Calculated properties

When a free-standing (111) film of 6 cation layers cut from polar orthorhombic (Pca21) HfO2 (polar axis c, 1×2 cell, with 2 × (OH⁻ added on the positive face and H⁺ added on the negative face), doped with 2 Al for Hf and 1 O vacancy per 90 Å² cell, dopants in the outermost cation layer at the polarization's positive face) is calculated with LDA on r2SCAN+rVV10 geometries (remark: not checked against measurements; includes a lasting rearrangement of the host), the E$_{sol}$ (α-Al2O3 and m-HfO$_{2}$ references) is 0.438 eV per Al.